{"formula": "3R-MoSe2", "sg": "R3m", "case": "+2.4% biaxial strain in the (0001) plane, other dimensions held", "xc": "rev-vdW-DF2", "energy relative to the unstrained cell [meV/atom]": 14.79, "mean in-plane stress, positive in tension [GPa]": 4.774}
{"formula": "rhombohedral Ba2LaTaO6", "sg": "R-3, no. 148", "case": "-2% isotropic strain within the (0001) plane", "xc": "vdW-DF2", "energy relative to the unstrained cell [meV/atom]": 9.192, "mean in-plane stress, positive in tension [GPa]": -4.111}
{"formula": "Sc2TeSe3", "sg": "P1", "case": "-4.5% biaxial strain in the (010) plane, other dimensions held", "xc": "DFT (PBEsol)", "energy relative to the unstrained cell [meV/atom]": 36.74, "mean in-plane stress, positive in tension [GPa]": -5.869}
{"formula": "wurtzite ZnO", "sg": "P63mc", "case": "-1.2% biaxial strain in the (10-10) plane", "xc": "DFT (PBEsol)", "energy relative to the unstrained cell [meV/atom]": 1.930, "mean in-plane stress, positive in tension [GPa]": -2.171}
{"formula": "hexagonal LiO", "case": "strained +1.5% in shear between [0001] and [11-20]", "xc": "DFT (r2SCAN)", "energy relative to the unstrained cell [meV/atom]": 0.231, "shear stress [GPa]": 0.621}
{"formula": "tetragonal Ti2Ag", "sg": "I4/mmm, no. 139", "case": "-1% axial strain in the [100] direction", "xc": "EAM (force field)", "energy relative to the unstrained cell [meV/atom]": 0.573, "uniaxial stress, positive in tension [GPa]": -1.058}
{"formula": "Ca3CdO4", "sg": "Pmmm", "case": "-0.5% biaxial strain in the (001) plane", "xc": "PET-OMAD-S+D3(BJ) (machine-learned potential)", "energy relative to the unstrained cell [meV/atom]": 0.510, "mean in-plane stress, positive in tension [GPa]": -1.257}
{"formula": "zinc-blende GaAs", "case": "strained +0.75% in shear between [110] and [001]", "xc": "GFN1-xTB (tight binding)", "energy relative to the unstrained cell [meV/atom]": 0.145, "shear stress [GPa]": 0.265}
{"formula": "ScIrGa2", "sg": "Cmcm", "case": "-1.5% uniaxial strain along [010]", "xc": "PET-OMat-S (machine-learned potential)", "energy relative to the unstrained cell [meV/atom]": 1.458, "uniaxial stress, positive in tension [GPa]": -1.725}
{"formula": "orthorhombic MgZn3S3Se", "sg": "Amm2, no. 38", "case": "-2% isotropic strain within the (001) plane", "xc": "DFT (PBEsol)", "energy relative to the unstrained cell [meV/atom]": 4.115, "mean in-plane stress, positive in tension [GPa]": -1.613}
{"formula": "CsVOBrCl3", "sg": "P1", "case": "+2% biaxial strain in the (100) plane, other dimensions held", "xc": "OFR2", "energy relative to the unstrained cell [meV/atom]": 1.463, "mean in-plane stress, positive in tension [GPa]": 0.520}
{"formula": "orthorhombic CdBe3S3Se", "sg": "Pmm2, no. 25", "case": "+3% uniaxial deformation along [100], cell otherwise fixed", "xc": "DFT (r2SCAN)", "energy relative to the unstrained cell [meV/atom]": 6.956, "uniaxial stress, positive in tension [GPa]": 4.123}
{"formula": "monoclinic Sb4Se4TeS", "sg": "P2/m, no. 10", "case": "-0.5% isotropic strain within the (001) plane", "xc": "rVV10", "energy relative to the unstrained cell [meV/atom]": 0.357, "mean in-plane stress, positive in tension [GPa]": -0.399}
{"formula": "tetragonal Cu3AgCl4", "sg": "I-42m, no. 121", "case": "-1.6% isotropic strain within the (001) plane", "xc": "DFT (r2SCAN)", "energy relative to the unstrained cell [meV/atom]": 0.679, "mean in-plane stress, positive in tension [GPa]": -0.327}
{"formula": "cubic Mg2C", "sg": "Fm-3m, no. 225", "case": "+3% isotropic strain within the (001) plane", "xc": "vdW-DF-cx", "energy relative to the unstrained cell [meV/atom]": 19.70, "mean in-plane stress, positive in tension [GPa]": 6.988}
{"formula": "tetragonal MgO", "sg": "P42/mnm, no. 136", "case": "-1.5% axial strain in the [110] direction", "xc": "BLYP+D3", "energy relative to the unstrained cell [meV/atom]": 1.215, "uniaxial stress, positive in tension [GPa]": -1.967}
{"formula": "orthorhombic ZrMo2O8", "sg": "Pmn21, no. 31", "case": "under biaxial strain of +1.6% in the (001) plane, other dimensions fixed", "xc": "DFT (PBEsol)", "energy relative to the unstrained cell [meV/atom]": 3.635, "mean in-plane stress, positive in tension [GPa]": 1.810}
{"formula": "α-Sn", "sg": "Fd-3m", "case": "-0.8% uniaxial strain along [001]", "xc": "PET-OMat-S (machine-learned potential)", "energy relative to the unstrained cell [meV/atom]": 0.178, "uniaxial stress, positive in tension [GPa]": -0.218}
{"formula": "tetragonal GeSe2", "sg": "I-42d, no. 122", "case": "+3% isotropic strain within the (110) plane", "xc": "PET-MAD-S 1.6 (machine-learned potential)", "energy relative to the unstrained cell [meV/atom]": 6.445, "mean in-plane stress, positive in tension [GPa]": 1.194}
{"formula": "monoclinic Li3TaO4", "sg": "C2/m, no. 12", "case": "-2% isotropic strain within the (001) plane", "xc": "MACE-MPA-0 (machine-learned potential)", "energy relative to the unstrained cell [meV/atom]": 5.357, "mean in-plane stress, positive in tension [GPa]": -4.626}
{"formula": "Li4AgCl5", "sg": "R3m", "case": "+1% uniaxial strain along [1-100]", "xc": "r²SCAN+D4", "energy relative to the unstrained cell [meV/atom]": 0.130, "uniaxial stress, positive in tension [GPa]": 0.198}
{"formula": "L1₁-ordered PtCu", "case": "+3% isotropic strain within the (11-20) plane", "xc": "MEAM (force field)", "energy relative to the unstrained cell [meV/atom]": 19.12, "mean in-plane stress, positive in tension [GPa]": 7.208}
{"formula": "fluorite CaF2", "case": "under biaxial strain of +3% in the (110) plane, other dimensions fixed", "xc": "DFT (r2SCAN)", "energy relative to the unstrained cell [meV/atom]": 14.34, "mean in-plane stress, positive in tension [GPa]": 5.306}
{"formula": "B19 TiPd", "sg": "Pmma", "case": "+3.38% shear strain between [001] and [100]", "xc": "SevenNet-l3i5 (machine-learned potential)", "energy relative to the unstrained cell [meV/atom]": 0.482, "shear stress [GPa]": 0.288}